DFT results

r2SCAN+rVV10 gives an O atom (bonded to Ru, and to Si of the surface; one of 2 alike) of intact adsorbed RuO4 on (110) face of silicon whose topmost atoms each carry a single hydrogen atom (areal coverage of 0.80 per square nanometer) (remark: at best metastable, as a reacted form is lower; a bond of the surface opens) a bonded O–Ru distance of 1.89 Å, an oxygen–silicon bond distance to the surface of 1.70 Å and a height above the topmost non-hydrogen atom of the adsorbate-free surface of 2.6 Å.

r2SCAN+rVV10 predicts that an O atom (in O3Ru; bonded to Ru, and to Si of the surface) of reacted RuO4 (split into O2Ru (on Ge and Si), O (on Ge and Si) and O (on Si)) on Si0.5Ge0.5(100)-2×1 with 1 ML of Cl (one on every dimer atom) (areal coverage of 0.82 per square nanometer) (remark: one random arrangement of the alloy; other products may be lower) has a bonded O–Ru distance of 1.95 Å, an oxygen–silicon bond distance to the surface of 1.61 Å and a height above the topmost non-hydrogen atom of the adsorbate-free surface of -0.7 Å.